formula, space group, system, functional, remark, result
Ti2MoNi (110) surface, P4/mmm, d_slab = 6.6 Å, optB88-vdW, doubtful: it includes the strain energy of another functional's geometry, E_surf 2.40 J m⁻²
In2AlPAs2 (100) surface, I-4m2, d_slab = 6.2 Å, PBEsol, -, E_vac − E_CBM 4.78 eV
LiTiFePt (110) surface, F-43m, d_slab = 4.2 Å, r²SCAN+rVV10, doubtful, DOS within ~0.2 eV of E_F 0.619 states/eV per atom; spin polarization P close to the Fermi level -45.87 %; highest spin moment of any atom 2.891 μ_B
Hf3Zr2S5Se5, Cm, "atomically thin sheet, thickness of 2 layers", PET-OMAD-S+D3(BJ) (machine-learned potential), -, cleavage energy 0.73 J m⁻²
TiS2, C2/m, "atomically thin sheet, thickness of 2 layers", r²SCAN+D3(BJ), -, ionization energy 6.05 eV
SrMg2SnSi, I4mm, -, PBEsol, -, atomic volume 24.8 Å³ per atom
Hf4TaC3N2, Cm, "neutral Hf vacancy (site 2 of 4), 30-atom cell", PBEsol, -, DOS within ~0.4 eV of E_F 0.201 states/eV per atom
Cd4ZnS4Se (010) surface, Imm2, d_slab = 8.1 Å, HSE03+SOC, -, computed minimum vertical band gap 2.281 eV